Computed values

bixbyite In2O3, Ga on the In site adjacent to Mg on the In site (GaIn–MgIn), charge 0, spin 1/2, on the In site with 6 O at a mean 2.18 Å and the In site with 6 O at a mean 2.19 Å, about C1 symmetry, nucleus: In with 6 O at 2.18 to 2.20 Å, 3.78 Å from the atom with the most spin
functional: r2SCAN on HSE06 geometries
remark: a lower, rearranged state exists
NQCC of ¹¹⁵In: 142 MHz
spin density integrated over the atom's Voronoi cell: -0.002 electrons